DFT results

r²SCAN run on amorphous In-Zn-O with In:Zn = 1:2, In atom (bonded to 6 O; 2.57 Å from the defect) at interstitial H (charge +1; as a hydroxyl; nearest metals Zn at 2.3 Å, Zn at 2.4 Å, Zn at 2.5 Å, In at 2.6 Å and Zn at 2.7 Å) (remark: such values missed their lab check, which had only other elements; a learned potential made the glass; includes a lasting rearrangement of the glass) finished: quadrupole coupling C_Q of ¹¹⁵In = -99 MHz, field-gradient asymmetry η = 0.61
HSE06 on r2SCAN geometries run on amorphous In-Ga-O with In:Ga = 1:1, In atom (bonded to 5 O; 3.27 Å from the defect) at interstitial H (charge -1; as H on metal; nearest metals Ga at 1.5 Å, In at 2.3 Å, Ga at 3.2 Å, In at 3.3 Å and Ga at 3.3 Å) (remark: such values missed their lab check, which had only other elements; a learned potential made the glass; usually not the lowest form at this charge) finished: quadrupole coupling C_Q of ¹¹⁵In = 194 MHz
r²SCAN run on amorphous InGaZnO_x (In/Ga/Zn molar ratio 2/3/1), In atom (with a share of the trapped electrons; neighbours O at 2.17, 2.31 and 2.47 Å; nearest metal Ga at 2.87 Å; 1.45 Å from the defect) at an O vacancy with one H 2.0 Å away (charge -1; as H on metal; the missing O was bonded to 1 In and 2 Ga; the metals nearest to the vacant site are In at 1.5 Å, Ga at 2.0 Å, Ga at 2.6 Å, Zn at 3.3 Å and Ga at 3.4 Å) (remark: such values missed their lab check, which had only other elements; a learned potential made the glass; it may ionize in a larger cell; metals trap two of the electrons, and in HSE06 such forms are almost never as stable as charge +1; the sign means little, as η is near 1) finished: quadrupole coupling C_Q of ¹¹⁵In = 281 MHz, field-gradient asymmetry η = 0.97
HSE06 on r2SCAN geometries run on amorphous InGaZnO_x (In/Ga/Zn molar ratio 4/1/1), In atom (bonded to 5 O; 3.29 Å from the defect) at interstitial H (charge +1; as a hydroxyl; nearest metals In at 2.5 Å, In at 2.6 Å, In at 2.6 Å, In at 2.7 Å and Ga at 2.8 Å) (remark: such values missed their lab check, which had only other elements; a learned potential made the glass) finished: quadrupole coupling C_Q of ¹¹⁵In = 194 MHz
r²SCAN run on amorphous InGaZnO4 (cooled at 3 K/ps), In atom (bonded to 6 O; 3.40 Å from the defect) at an O vacancy with one H 4.4 Å away (charge +1; as H on metal; the missing O was bonded to 2 Ga and 1 Zn; the metals nearest to the vacant site are Ga at 1.8 Å, Ga at 2.0 Å, Zn at 2.7 Å, Zn at 2.9 Å and Zn at 3.2 Å) (remark: such values missed their lab check, which had only other elements; a learned potential made the glass) finished: quadrupole coupling C_Q of ¹¹⁵In = -136 MHz, field-gradient asymmetry η = 0.72
LAK on r2SCAN geometries run on amorphous In-Zn-O with In:Zn = 1:5, In atom (bonded to 5 O; 3.65 Å from the defect) at an O vacancy holding one H (charge +1; as H on metal; the missing O was bonded to 2 In and 2 Zn; nearest metals Zn at 1.9 Å, In at 2.2 Å, In at 2.4 Å, Zn at 2.7 Å and Zn at 3.6 Å) (remark: such values missed their lab check, which had only other elements; a learned potential made the glass) finished: quadrupole coupling C_Q of ¹¹⁵In = 320 MHz
LAK on r2SCAN geometries run on amorphous InGaZnO_x (In/Ga/Zn molar ratio 2/1/2), In atom (bonded to 5 O; to 6 O without the defect; 3.08 Å from the defect) at interstitial H (charge -1; as H on metal; nearest metals Zn at 1.6 Å, Ga at 1.8 Å, In at 2.8 Å, In at 3.1 Å and In at 3.3 Å) (remark: such values missed their lab check, which had only other elements; a learned potential made the glass; usually not the lowest form at this charge) finished: quadrupole coupling C_Q of ¹¹⁵In = 223 MHz
LAK on r2SCAN geometries run on amorphous In-Ga-O with In:Ga = 3:1, In atom (bonded to 5 O; to 6 O without the defect; 2.59 Å from the defect) at an O vacancy with one H 3.6 Å away (charge -1; as H on metal; the missing O was bonded to 3 In and 1 Ga; the metals nearest to the vacant site are Ga at 1.3 Å, In at 1.7 Å, In at 2.6 Å, In at 2.6 Å and In at 3.7 Å) (remark: such values missed their lab check, which had only other elements; a learned potential made the glass; metals trap two of the electrons, and in HSE06 such forms are almost never as stable as charge +1) finished: quadrupole coupling C_Q of ¹¹⁵In = -149 MHz
HSE06 on r2SCAN geometries run on amorphous In-Ga-O with In:Ga = 2:1, In atom (with a share of the trapped electrons; neighbours O at 2.12, 2.21 and 2.28 Å; nearest metal In at 3.28 Å; 3.05 Å from the defect) at an O vacancy holding one H (charge -1; as H on metal; the missing O was bonded to 2 In and 1 Ga; nearest metals Ga at 1.9 Å, In at 2.2 Å, In at 2.3 Å, In at 3.0 Å and In at 3.6 Å) (remark: such values missed their lab check, which had only other elements; a learned potential made the glass; it may ionize in a larger cell; metals trap two of the electrons, and in HSE06 such forms are almost never as stable as charge +1; includes a lasting rearrangement of the glass) finished: quadrupole coupling C_Q of ¹¹⁵In = -304 MHz, field-gradient asymmetry η = 0.80
HSE06 on r2SCAN geometries run on amorphous In-Zn-O with In:Zn = 5:1, In atom (bonded to 5 O; 3.41 Å from the defect) at interstitial H (charge -1; as a hydroxyl; nearest metals Zn at 2.5 Å, In at 2.6 Å, In at 2.9 Å, In at 2.9 Å and In at 3.0 Å) (remark: such values missed their lab check, which had only other elements; a learned potential made the glass; it may ionize in a larger cell; metals trap two of the electrons, and in HSE06 such forms are almost never as stable as charge +1) finished: quadrupole coupling C_Q of ¹¹⁵In = 229 MHz
r²SCAN run on amorphous In-Zn oxide (In:Zn = 1:3), In atom (bonded to 6 O; 3.69 Å from the defect) at interstitial H (charge -1; as H on metal; nearest metals Zn at 1.6 Å, Zn at 1.7 Å, Zn at 2.0 Å, Zn at 2.6 Å and Zn at 3.4 Å) (remark: such values missed their lab check, which had only other elements; a learned potential made the glass; usually not the lowest form at this charge) finished: quadrupole coupling C_Q of ¹¹⁵In = -229 MHz, field-gradient asymmetry η = 0.47
r2SCAN with semicore states run on amorphous In-Ga-Zn oxide (In:Ga:Zn = 5:1:6), In atom (bonded to 6 O at 2.09 to 2.32 Å), defect-free, quenched sample 6 (remark: such values missed their lab check, which had only other elements; a learned potential made the glass) finished: quadrupole coupling C_Q of ¹¹⁵In = -168 MHz
r2SCAN with semicore states run on amorphous In-Zn-O with In:Zn = 1:1, In atom (bonded to 6 O at 2.10 to 2.34 Å), sample 6, generated by quenching, no defect introduced (remark: such values missed their lab check, which had only other elements; a learned potential made the glass) finished: quadrupole coupling C_Q of ¹¹⁵In = -272 MHz
LAK on r2SCAN geometries run on amorphous In-Ga-Zn oxide (In:Ga:Zn = 3:2:1), In atom (bonded to 6 O at 2.13 to 2.28 Å), defect-free, quenched sample 3 (remark: such values missed their lab check, which had only other elements; a learned potential made the glass) finished: quadrupole coupling C_Q of ¹¹⁵In = -105 MHz
HSE06 on r2SCAN geometries run on amorphous In-Ga-Zn oxide (In:Ga:Zn = 1:4:1), In atom (bonded to 4 O; 3.24 Å from the defect) at an O vacancy holding two H (charge 0; as two H on metals; the missing O was bonded to 3 Ga; nearest metals Ga at 2.1 Å, Ga at 2.3 Å, Ga at 2.9 Å, Zn at 3.0 Å and Ga at 3.2 Å) (remark: such values missed their lab check, which had only other elements; a learned potential made the glass; includes a lasting rearrangement of the glass) finished: quadrupole coupling C_Q of ¹¹⁵In = 215 MHz
LAK on r2SCAN geometries run on amorphous InGaZnO_x (In/Ga/Zn molar ratio 10/1/1), In atom (bonded to 6 O; 2.81 Å from the defect) at interstitial H (charge +1; as a hydroxyl; nearest metals In at 2.8 Å, In at 2.9 Å, In at 2.9 Å, In at 3.0 Å and In at 3.0 Å) (remark: such values missed their lab check, which had only other elements; a learned potential made the glass; includes a lasting rearrangement of the glass) finished: quadrupole coupling C_Q of ¹¹⁵In = -307 MHz
r²SCAN run on amorphous InGaZnO_x (In/Ga/Zn molar ratio 2/1/3), In atom (bonded to 5 O; to 6 O without the defect; 2.58 Å from the defect) at an O vacancy holding two H (charge 0; as two H on metals; the missing O was bonded to 4 In; nearest metals In at 2.2 Å, In at 2.3 Å, In at 2.4 Å, In at 2.8 Å and Zn at 3.0 Å) (remark: such values missed their lab check, which had only other elements; a learned potential made the glass; the sign means little, as η is near 1) finished: quadrupole coupling C_Q of ¹¹⁵In = -198 MHz, field-gradient asymmetry η = 0.93
LAK on r2SCAN geometries run on amorphous In-Ga-Zn oxide (In:Ga:Zn = 3:1:1), In atom (bonded to 6 O; 3.59 Å from the defect) at an O vacancy with one H 2.9 Å away (charge -1; as H on metal; the missing O was bonded to 2 In, 1 Ga and 1 Zn; the metals nearest to the vacant site are In at 1.4 Å, Ga at 1.7 Å, In at 2.5 Å, Zn at 2.5 Å and In at 3.6 Å) (remark: such values missed their lab check, which had only other elements; a learned potential made the glass; metals trap two of the electrons, and in HSE06 such forms are almost never as stable as charge +1) finished: quadrupole coupling C_Q of ¹¹⁵In = 94 MHz
r²SCAN run on amorphous In2O3, In atom (neighbours O at 2.12, 2.12, 2.14, 2.20, 2.25 and 2.38 Å; nearest metal In at 3.32 Å; 2.42 Å from the defect) at interstitial H (charge +1; as a hydroxyl; nearest metals In at 2.4 Å, In at 2.6 Å, In at 2.7 Å, In at 2.9 Å and In at 3.0 Å) (remark: such values missed their lab check, which had only other elements; a learned potential made the glass) finished: quadrupole coupling C_Q of ¹¹⁵In = 173 MHz, field-gradient asymmetry η = 0.54
LAK on r2SCAN geometries run on amorphous In-Ga-O with In:Ga = 1:2, In atom (bonded to 5 O at 2.02 to 2.28 Å), sample 6, generated by quenching, no defect introduced (remark: such values missed their lab check, which had only other elements; a learned potential made the glass) finished: quadrupole coupling C_Q of ¹¹⁵In = 340 MHz
LAK on r2SCAN geometries run on amorphous InGaZnO_x (In/Ga/Zn molar ratio 2/1/1), In atom (bonded to 5 O; 1.89 Å from the defect) at an O vacancy (charge +2; the missing O was bonded to 1 In, 2 Ga and 1 Zn; nearest metals In at 1.9 Å, Ga at 2.2 Å, Zn at 2.2 Å, Ga at 2.3 Å and Zn at 2.9 Å) (remark: such values missed their lab check, which had only other elements; a learned potential made the glass) finished: quadrupole coupling C_Q of ¹¹⁵In = 249 MHz
LAK on r2SCAN geometries run on amorphous In-Ga-Zn oxide (In:Ga:Zn = 5:1:3), In atom (bonded to 6 O at 2.10 to 2.33 Å), defect-free, quenched sample 6 (remark: such values missed their lab check, which had only other elements; a learned potential made the glass) finished: quadrupole coupling C_Q of ¹¹⁵In = 161 MHz
HSE06 on r2SCAN geometries run on amorphous InGaZnO_x (In/Ga/Zn molar ratio 1/2/1), In atom (bonded to 6 O; 2.63 Å from the defect) at an O vacancy with one H 3.5 Å away (charge -1; as H on metal; the missing O was bonded to 1 In and 2 Ga; the metals nearest to the vacant site are In at 1.5 Å, Ga at 1.7 Å, In at 2.6 Å, Ga at 2.9 Å and Ga at 3.2 Å) (remark: such values missed their lab check, which had only other elements; a learned potential made the glass; metals trap two of the electrons, and in HSE06 such forms are almost never as stable as charge +1; the sign means little, as η is near 1) finished: quadrupole coupling C_Q of ¹¹⁵In = 257 MHz
r2SCAN with semicore states run on amorphous InGaZnO_x (In/Ga/Zn molar ratio 1/1/2), In atom (bonded to 5 O at 2.10 to 2.17 Å), sample 8, generated by quenching, no defect introduced (remark: such values missed their lab check, which had only other elements; a learned potential made the glass) finished: quadrupole coupling C_Q of ¹¹⁵In = 176 MHz